## Ba2CuO3 (Immm), Bi substituting for Cu, 20% Bi
r2SCAN meta-GGA results
remark: doubtful: the cells may differ in a second way, such as a distortion that only some of them made, so their differences needn't come from the stated change
average of the 4 shortest interatomic distances from the doping site: 2.320 Å
volume change per atom: 3.370 %

## 4H-ZnS, I atom occupying a S lattice site (site 2 of 2), 1 in 16
r2SCAN meta-GGA results
remark: doubtful: the cell, or its vacuum, may be too small for this result
average of the 4 shortest interatomic distances from the doping site: 2.871 Å
volume change per atom: 3.276 %

## AgBC4N4 (P-43m, #215), Au atom occupying an Ag lattice site, 1 in 4
DFT (PBEsol) results
average of the 4 shortest interatomic distances from the doping site: 2.400 Å
volume change per atom: 0.479 %

## Al8C3N4 (R-3m, #166), Br atom occupying a N lattice site (site 2 of 2), 25% Br
r2SCAN meta-GGA results
average of the 4 shortest interatomic distances from the doping site: 2.733 Å
volume change per atom: 17.57 %

## β-TaNO (P2_1/c, #14), Sb atom occupying a N lattice site, 1 in 16
HSE06 hybrid DFT results
remark: doubtful: the result may have an error that comes from the set-up or the analysis
average of the 4 shortest interatomic distances from the doping site: 2.547 Å

## Ga2AlPAs2 (P3m1, #156), Si atom occupying an Al lattice site (next to 1 As and 3 P), 1 in 8
r2SCAN meta-GGA results
remark: doubtful: the k-mesh, or the interpolation on it, may be too coarse
average of the 4 shortest interatomic distances from the doping site: 2.352 Å

## Bi2Si3O9 (P6_3/m, #176), Ir atom occupying a Si lattice site, 1 in 6
HSE06 hybrid DFT results
remark: doubtful: the cells may differ in a second way, such as a distortion that only some of them made, so their differences needn't come from the stated change
average of the 4 shortest interatomic distances from the doping site: 1.924 Å

## α-MoO3 (Pnma), Li substituting for Mo, 12.5% Li
r²SCAN+rVV10 results
average of the 4 shortest interatomic distances from the doping site: 2.027 Å
volume change per atom: 7.511 %

## Au3VSe4 (P-43m), Cl substituting for Se, 1 in 16
r2SCAN meta-GGA results
average of the 4 shortest interatomic distances from the doping site: 2.996 Å
volume change per atom: 3.431 %

## Mg2Si (Fm-3m, #225), Zr atom occupying a Mg lattice site, 1 in 32
r2SCAN meta-GGA results
remark: doubtful
average of the 4 shortest interatomic distances from the doping site: 2.705 Å

## Sr2CuF6 (Cmce), Al substituting for Cu, 1 in 4
DFT (PBEsol) results
average of the 4 shortest interatomic distances from the doping site: 1.811 Å
volume change per atom: -1.218 %

## Cu3AsS4 (P-43m), W substituting for Cu, 1 in 12
r2SCAN meta-GGA results
average of the 4 shortest interatomic distances from the doping site: 2.225 Å
volume change per atom: 4.555 %

## Cu2CdSiS4 (Pmn21), Se substituting for Cu, 1 in 8
r2SCAN meta-GGA results
remark: doubtful: a label or description may not fit the structure that was computed
average of the 4 shortest interatomic distances from the doping site: 2.725 Å

## NbO (Pm-3m), Rh substituting for Nb, 16.7% Rh
r2SCAN meta-GGA results
average of the 4 shortest interatomic distances from the doping site: 2.349 Å
volume change per atom: 1.562 %

## ordered Hg0.2Zn0.8S0.8Se0.2 (R3m, #160), Ga atom occupying a Hg lattice site, 1 in 4
r2SCAN meta-GGA results
remark: doubtful: the k-mesh, or the interpolation on it, may be too coarse
average of the 4 shortest interatomic distances from the doping site: 2.437 Å

## Cd5Hg3Te8 (Cm), Ga substituting for Hg (site 3 of 3), 1 in 9
r2SCAN meta-GGA results
remark: doubtful: the k-mesh, or the interpolation on it, may be too coarse
average of the 4 shortest interatomic distances from the doping site: 2.720 Å

## In2Ga2AsSb3 (P3m1), Te substituting for As, 1 in 4
r2SCAN meta-GGA results
remark: doubtful: the k-mesh, or the interpolation on it, may be too coarse
average of the 4 shortest interatomic distances from the doping site: 2.916 Å

## In3Ga2P2Sb3 (C2), Sn substituting for In (site 1 of 2), 1 in 9
r2SCAN meta-GGA results
remark: doubtful: the k-mesh, or the interpolation on it, may be too coarse
average of the 4 shortest interatomic distances from the doping site: 2.745 Å

## thortveitite-type Sc2Si2O7, Se atom occupying a Si lattice site, 1 in 8
HSE06 hybrid DFT results
average of the 4 shortest interatomic distances from the doping site: 1.893 Å
volume change per atom: 1.875 %

## BaGaAl (P4/nmm), Hg substituting for Ga, 1 in 8
r2SCAN meta-GGA results
average of the 4 shortest interatomic distances from the doping site: 2.819 Å

## chalcopyrite CuGaS2 (I-42d), Ta substituting for Ga, 1 in 8
r2SCAN meta-GGA results
remark: doubtful: two programs disagree under PBEsol
average of the 4 shortest interatomic distances from the doping site: 2.381 Å

## monoclinic LaVO4, In atom occupying a vanadium lattice site, 1 in 4
HSE06 hybrid DFT results
average of the 4 shortest interatomic distances from the doping site: 2.105 Å
volume change per atom: 6.118 %

## In3N2P (P1, #1), Si atom occupying a N lattice site (site 2 of 4), 1 in 16
r2SCAN meta-GGA results
remark: doubtful: the cells may differ in a second way, such as a distortion that only some of them made, so their differences needn't come from the stated change
average of the 4 shortest interatomic distances from the doping site: 2.541 Å

## La2Zr2O7 (Fd-3m), Si substituting for O (next to 4 La), 1 in 28
r2SCAN meta-GGA results
remark: doubtful: a label or description may not fit the structure that was computed
average of the 4 shortest interatomic distances from the doping site: 2.585 Å

## α-quartz SiO2 (P3_221, #154), Na atom occupying a Si lattice site, 1 in 9
HSE06 hybrid DFT results
average of the 4 shortest interatomic distances from the doping site: 2.239 Å
volume change per atom: 4.650 %

## chalcopyrite AgInTe2, Zn atom occupying an In lattice site, 1 in 8
r2SCAN meta-GGA results
average of the 4 shortest interatomic distances from the doping site: 2.659 Å
volume change per atom: -1.849 %

## Y5Ge2O12 (C2/m, #12), Se atom occupying an O lattice site (site 3 of 4), 1 in 24
DFT (PBEsol) results
remark: doubtful: the cells may differ in a second way, such as a distortion that only some of them made, so their differences needn't come from the stated change
average of the 4 shortest interatomic distances from the doping site: 2.475 Å